TbOsB4 (Pbam) by r2SCAN meta-GGA -> λ at the reflectance dip 710 nm, reflectance at the dip 37 %
orthorhombic Pt₈Ba₂P (Amm2) by r2SCAN meta-GGA -> bare intraband plasma frequency ħω_p 3.19 eV, lowest of the three principal unscreened plasma energies 2.39 eV, plasmonic quality factor −ε1/ε2 at 633 nm 0.06, solar absorptance αs (opaque) 41 %, VLT (10 nm film) 22 %, spectral width of the indefinite-permittivity range 0.00 eV
Sc2TaNbC4 (P2/m) by r2SCAN meta-GGA -> reflectance at a wavelength of 450 nm 40 %, reflectance at a wavelength of 550 nm 45 %, reflectance at a wavelength of 633 nm 47 %, reflectance at a wavelength of 650 nm 47 %
Cr2Pt9Sb (P4/mmm) by r2SCAN meta-GGA -> atomic volume 15 Å3/atom
monoclinic Pb₂Rb₂Se₂S (C2/m) by r2SCAN+rVV10 -> principal EFG component Vzz at the Rb site 5.83 ×10²¹ V/m², Rb-site field-gradient asymmetry parameter 0.56, size of the Rb NMR quadrupolar coupling CQ 18.8 MHz, highest ν_NQR(Rb) 9.88 MHz, principal EFG component Vzz at the Pb site 24.1 ×10²¹ V/m², Pb-site field-gradient asymmetry parameter 0.59
VZn2 (I4/mmm) by r2SCAN meta-GGA -> magnetic moment 0.0 μB per atom
Y4Ru3Ga (P4/mmm) by r2SCAN meta-GGA -> resistivity–mean free path product along the worst axis 12.8 ×10⁻¹⁶ Ω m²
monoclinic ZrNa₂KF₈ (P2/m) by r2SCAN shifted to the HSE06 gap -> n(0) 1.44, high-frequency dielectric constant 2.06, real refractive index (589 nm) 1.46, double refraction at long wavelengths 0.156, optical birefringence at 589 nm 0.193, reciprocal dispersive power 28